Compound  Symmetry  Theory  Unscreened plasma frequency [eV]  RMS Fermi velocity [×10⁵ m/s]  Product of resistivity and mean free path [×10⁻¹⁶ Ω m²]  min. plasma freq. [eV]  Largest principal plasma frequency [eV]  ρλ along the most favorable axis [×10⁻¹⁶ Ω m²]
TaNb$_6$Mo  Cmmm  r2SCAN  6.91  5.29  5.88  6.09  7.92  4.57